Computed values

formula; space group; case; theory; remark; calculated smallest direct gap [eV]
In2TlAl2Sb5; Imm2; -; HSE06; -; 0.476
CuBiOTe; P4/nmm; +1.5% strain along the [100] axis, no transverse cell relaxation; HSE06; doubtful; 0.697